Relaxed structures from a DFT study of the reaction Sb(CH3)3(g) → Sb(CH3)2* + CH3* (dissociative adsorption; Sb(CH3)2 goes to the P atom and CH3 to the Ga atom) at two bonded surface atoms (bare Ga and bare P) on clean GaP(110)

They can include metastable forms, forms that only their symmetry keeps from distorting, and reference structures, such as a clean host or a free molecule. Many lattices were held, and may come from another functional. Learned potentials proposed many of the starting structures, and made any amorphous part.

A slab (3 C, 30 Ga, 21 H, 30 P and 1 Sb atoms), relaxed in r2SCAN+rVV10 with the first 24 atoms held:
85
Lattice="11.5332 0 0 0 10.8736 0 0 0 27.5" pbc="T T F"
H 1.922 3.625 6
H 5.767 3.625 6
H 9.611 3.625 6
H 1.922 9.062 6
H 5.767 9.062 6
H 9.611 9.062 6
H 0 0.534 6.114
H 3.844 0.534 6.114
H 7.689 0.534 6.114
H 0 5.97 6.114
H 3.844 5.97 6.114
H 7.689 5.97 6.114
P 0 1.359 7.282
P 3.844 1.359 7.282
P 7.689 1.359 7.282
Ga 1.922 2.718 7.282
Ga 5.767 2.718 7.282
Ga 9.611 2.718 7.282
P 0 6.796 7.282
P 3.844 6.796 7.282
P 7.689 6.796 7.282
Ga 1.922 8.155 7.282
Ga 5.767 8.155 7.282
Ga 9.611 8.155 7.282
P 1.923 4.01 9.222
P 5.768 4.01 9.222
P 9.611 4.012 9.22
Ga 0.001 5.37 9.177
Ga 3.846 5.369 9.174
Ga 7.689 5.371 9.178
P 9.611 9.449 9.219
P 1.923 9.452 9.214
P 5.768 9.45 9.217
Ga -0.001 10.811 9.178
Ga 3.846 10.812 9.177
Ga 7.69 10.812 9.179
P 0 1.278 11.128
P 3.847 1.278 11.125
P 7.693 1.278 11.13
Ga 1.924 2.646 11.127
Ga 5.77 2.647 11.127
Ga 9.613 2.649 11.123
P 0 6.705 11.129
P 3.846 6.714 11.118
P 7.692 6.706 11.132
Ga 1.919 8.078 11.105
Ga 5.773 8.079 11.113
Ga 9.612 8.078 11.115
P 1.922 9.468 13.021
P 5.775 9.466 13.031
P 9.614 9.459 13.04
P 1.927 4.021 13.057
P 5.769 4.024 13.054
P 9.614 4.02 13.058
Ga 0.005 5.381 13.123
Ga 3.849 5.387 13.102
Ga 7.691 5.383 13.127
Ga -0.001 10.826 13.114
Ga 3.848 10.821 13.106
Ga 7.696 10.827 13.119
Ga 1.917 7.73 14.541
Ga 1.926 2.29 14.606
Ga 5.767 2.302 14.614
Ga 9.614 2.269 14.58
Ga 5.789 7.731 14.556
Ga 9.621 7.719 14.567
P 3.847 1.117 15.148
P 3.851 6.611 15.131
P 0.002 1.13 15.17
P 7.691 1.135 15.172
P 0.01 6.585 15.172
P 7.697 6.585 15.178
H 5.043 4.141 16.428
H 2.558 4.219 16.522
H 5.725 2.658 17.23
H 1.994 2.667 17.274
C 2.24 3.717 17.443
C 5.446 3.707 17.35
H 6.322 4.279 17.659
H 1.361 4.229 17.839
H 3.778 6.395 17.973
Sb 3.884 3.817 18.87
C 3.899 5.978 18.973
H 4.848 6.308 19.398
H 3.086 6.316 19.618

A slab (3 C, 30 Ga, 21 H, 30 P and 1 Sb atoms), relaxed in r2SCAN+rVV10 with the first 24 atoms held:
85
Lattice="11.5332 0 0 0 10.8736 0 0 0 27.5" pbc="T T F"
H 1.922 3.625 6
H 5.767 3.625 6
H 9.611 3.625 6
H 1.922 9.062 6
H 5.767 9.062 6
H 9.611 9.062 6
H 0 0.534 6.114
H 3.844 0.534 6.114
H 7.689 0.534 6.114
H 0 5.97 6.114
H 3.844 5.97 6.114
H 7.689 5.97 6.114
P 0 1.359 7.282
P 3.844 1.359 7.282
P 7.689 1.359 7.282
Ga 1.922 2.718 7.282
Ga 5.767 2.718 7.282
Ga 9.611 2.718 7.282
P 0 6.796 7.282
P 3.844 6.796 7.282
P 7.689 6.796 7.282
Ga 1.922 8.155 7.282
Ga 5.767 8.155 7.282
Ga 9.611 8.155 7.282
P 1.917 4.019 9.217
P 5.767 4.011 9.224
P 9.609 4.013 9.222
Ga 3.847 5.37 9.177
Ga 7.687 5.372 9.179
Ga 11.528 5.374 9.176
P 1.917 9.448 9.221
P 5.766 9.446 9.212
P 9.61 9.446 9.22
Ga 3.844 10.804 9.162
Ga 7.687 10.812 9.179
Ga 11.527 10.811 9.179
P 3.842 1.322 11.067
P 7.683 1.29 11.118
P 11.515 1.289 11.128
Ga 1.901 2.654 11.114
Ga 9.592 2.668 11.14
P -0.001 6.692 11.139
P 3.841 6.694 11.134
P 7.695 6.704 11.133
Ga 1.92 8.063 11.109
Ga 5.771 8.059 11.095
Ga 9.612 8.075 11.118
Ga 5.781 2.677 11.155
Ga 3.871 10.808 12.948
P 1.925 9.47 13.023
P 5.777 9.464 12.974
P 9.588 9.474 13.027
P 1.936 3.995 13.074
P 5.779 3.991 13.098
P 9.577 4.03 13.091
Ga 3.884 5.37 13.133
Ga 11.521 5.36 13.135
Ga 11.521 10.806 13.084
Ga 7.672 10.867 13.111
Ga 7.639 5.428 13.16
Ga 1.884 7.702 14.525
Ga 1.817 2.247 14.599
Ga 9.58 2.253 14.594
Ga 9.565 7.748 14.568
Ga 5.683 7.898 14.687
P 3.946 1.278 14.908
Ga 5.934 2.701 15.083
P 3.8 6.599 15.147
P 7.68 1.115 15.165
P 11.492 1.076 15.192
P 11.494 6.599 15.159
P 7.625 6.679 15.198
H 1.775 9.715 16.407
Sb 4.475 10.212 16.474
H 5.596 4.776 16.574
C 5.767 3.718 16.772
C 2.506 9.711 17.219
H 4.931 3.339 17.365
H 6.688 3.616 17.352
H 2.546 8.724 17.683
H 6.031 0.966 18.001
H 2.202 10.462 17.95
C 5.108 0.433 18.223
H 4.323 1.128 18.52
H 5.283 10.577 19.016

A slab (3 C, 30 Ga, 21 H, 30 P and 1 Sb atoms), relaxed in r2SCAN+rVV10 with the first 24 atoms held:
85
Lattice="11.5332 0 0 0 10.8736 0 0 0 27.5" pbc="T T F"
H 1.922 3.625 6
H 5.767 3.625 6
H 9.611 3.625 6
H 1.922 9.062 6
H 5.767 9.062 6
H 9.611 9.062 6
H 0 0.534 6.114
H 3.844 0.534 6.114
H 7.689 0.534 6.114
H 0 5.97 6.114
H 3.844 5.97 6.114
H 7.689 5.97 6.114
P 0 1.359 7.282
P 3.844 1.359 7.282
P 7.689 1.359 7.282
Ga 1.922 2.718 7.282
Ga 5.767 2.718 7.282
Ga 9.611 2.718 7.282
P 0 6.796 7.282
P 3.844 6.796 7.282
P 7.689 6.796 7.282
Ga 1.922 8.155 7.282
Ga 5.767 8.155 7.282
Ga 9.611 8.155 7.282
P 1.922 4.013 9.218
P 5.766 4.005 9.222
P 9.61 4.01 9.22
Ga 3.847 5.368 9.173
Ga 7.685 5.368 9.173
Ga 11.531 5.37 9.175
P 1.921 9.451 9.214
P 5.767 9.453 9.213
P 9.61 9.451 9.216
Ga 3.844 10.811 9.176
Ga 7.69 10.813 9.181
Ga 11.531 10.811 9.177
P 0.001 1.274 11.129
P 3.844 1.277 11.122
P 7.69 1.279 11.131
Ga 1.923 2.644 11.116
Ga 5.766 2.644 11.132
Ga 9.613 2.644 11.122
P 3.843 6.715 11.118
P 7.689 6.711 11.119
P 11.529 6.707 11.126
Ga 1.916 8.076 11.103
Ga 5.769 8.083 11.106
Ga 9.608 8.082 11.112
P 5.763 4.004 13.046
P 1.925 9.457 13.026
P 5.772 9.479 13.025
P 9.6 9.468 13.036
P 1.927 4.013 13.055
P 9.606 4.016 13.054
Ga 0.001 5.369 13.108
Ga 3.859 5.372 13.088
Ga 7.674 5.37 13.092
Ga 3.844 10.83 13.107
Ga 11.531 10.811 13.111
Ga 7.684 10.858 13.137
Ga 1.918 7.716 14.542
Ga 5.784 7.734 14.529
Ga 9.625 7.716 14.541
Ga 1.916 2.251 14.571
Ga 9.591 2.266 14.582
Ga 5.742 2.465 14.806
P 3.835 1.117 15.144
P 3.861 6.598 15.134
P 7.696 6.585 15.138
P 11.52 1.129 15.166
P 7.666 1.158 15.185
P 0.007 6.574 15.162
H 2.752 4.528 17.137
Sb 5.342 3.725 17.216
H 2.844 2.835 17.721
C 3.279 3.833 17.79
H 5.675 6.344 17.8
C 6.104 5.447 18.244
H 7.188 5.477 18.152
H 5.505 1.281 18.352
H 7.04 2.135 18.61
C 5.955 2.234 18.633
H 3.231 4.186 18.821
H 5.807 5.357 19.291
H 5.625 2.527 19.631
